According to r2SCAN+rVV10, HfCl4 adsorbed on a full inhibitor layer of pivalic acid (bound by tBuCOOH + OH* → C5H9O2* + H2O; 3.3 per nm²) on a-HfO₂ (6.7 OH/nm²) (supercell area of 1.19 nm²) (remark: it binds more strongly between the inhibitors; one patch of a glass that a learned potential made) has a nearest-neighbor distance from the molecule's Hf to inhibitor H of 3.29 Å, a Hf height of the precursor above the pristine layer's top heavy atom of 0.7 Å and a sum of the Bader net atomic charges over the adsorbed molecule of 0.01 e.

According to r2SCAN+rVV10, HfCl4 adsorbed on a full inhibitor layer of 1-hexene (bound by BuCHCH2 → C6H11* + ½ H2; 4.4 per nm²), less one molecule per cell, on clean Ru(0001) surface (supercell area of 1.57 nm²) (remark: it binds more strongly between the inhibitors) has a nearest-neighbor distance from the molecule's Hf to inhibitor H of 3.07 Å, a Hf height of the precursor above the pristine layer's top heavy atom of -1.6 Å and a sum of the Bader net atomic charges over the adsorbed molecule of -0.02 e.

At the r2SCAN+rVV10 level, tetrakis(dimethylamido)hafnium adsorbed on a full inhibitor layer of pinacolborane (bound by HBpin + H* → BC6H12O2* + H2; 1.7 per nm²) on amorphous Si3N4 with 4.3 NH2 and 4.3 NH per nm² (1.16 nm² cell) (remark: one patch of a glass that a learned potential made; the slab has a lower form) shows a nearest-neighbor distance from the molecule's Hf to inhibitor H of 3.26 Å, a Hf height of the precursor above the pristine layer's top heavy atom of 0.3 Å and a sum of the Bader net atomic charges over the adsorbed molecule of 0.02 e.

At the r2SCAN+rVV10 level, bis(cyclopentadienyl)dimethylhafnium adsorbed on a full inhibitor layer of pyridine (bound by pyridine → C5H4N* + ½ H2; 4.7 per nm²), less one molecule per cell, on clean Cu(111) surface (supercell area of 1.48 nm²) shows a nearest-neighbor distance from the molecule's Hf to inhibitor H of 3.34 Å, a Hf height of the precursor above the pristine layer's top heavy atom of 2.6 Å and a sum of the Bader net atomic charges over the adsorbed molecule of -0.02 e.

At the r2SCAN+rVV10 level, HfCl4 adsorbed on a full inhibitor layer of pyridine (bound by pyridine → C5H4N* + H*; 3.8 per nm²), less one molecule per cell, on bare C54-TiSi2(001) (1.57 nm² cell) (remark: the slab has a lower form) shows a nearest-neighbor distance from the molecule's Hf to inhibitor H of 1.96 Å, a Hf height of the precursor above the pristine layer's top heavy atom of -2.2 Å and a sum of the Bader net atomic charges over the adsorbed molecule of -0.68 e.

At the r2SCAN+rVV10 level, HfCl4 adsorbed on a full inhibitor layer of butanethiol (bound by BuSH → C4H9S* + ½ H2; 5.0 per nm²) on Mo(110)-(2×1)-O (0.5 ML, threefold hollow sites) (supercell area of 1.82 nm²) shows a nearest-neighbor distance from the molecule's Hf to inhibitor H of 2.87 Å, a Hf height of the precursor above the pristine layer's top heavy atom of 1.5 Å and a sum of the Bader net atomic charges over the adsorbed molecule of 0.00 e.

According to r2SCAN+rVV10, HfCl4 adsorbed on a full inhibitor layer of butanethiol (bound by BuSH → C4H9S* + ½ H2; 6.1 per nm²) on clean W(110) surface (supercell area of 1.48 nm²) has a nearest-neighbor distance from the molecule's Hf to inhibitor H of 2.95 Å, a Hf height of the precursor above the pristine layer's top heavy atom of 3.6 Å and a sum of the Bader net atomic charges over the adsorbed molecule of -0.07 e.

According to r2SCAN+rVV10, HfCl4 adsorbed on a full inhibitor layer of octylphosphonic acid (bound by OctPO3H2 + OH* → PC8H18O3* + H2O; 4.1 per nm²), less one molecule per cell, on a-SiO₂ (4.1 OH/nm²) (supercell area of 1.45 nm²) (remark: it binds more strongly between the inhibitors; one patch of a glass that a learned potential made; the reference layer relaxed to a lower form; the slab has a lower form) has a nearest-neighbor distance from the molecule's Hf to inhibitor H of 2.65 Å, a Hf height of the precursor above the pristine layer's top heavy atom of -1.7 Å and a sum of the Bader net atomic charges over the adsorbed molecule of 0.01 e.